Computed values

Co(0001) with a single adatom, reaction Co* + CH3COOH(g) → Co(CH3COO)(g) + 0.5 H2(g) at the added Co atom (originally bonded to 3 Co), 1.31 nm² cell by RPBE//r²SCAN+rVV10 (remark: not checked against measurements; its electronic state is in doubt) -> overall reaction energy per atom removed 2.49 eV
MgCl₂ bulk (R-3m), etch reaction MgCl2(s) + CH4(g) → MgCl(CH3)(g) + HCl(g) by r²SCAN+rVV10 -> overall reaction energy per atom removed 4.96 eV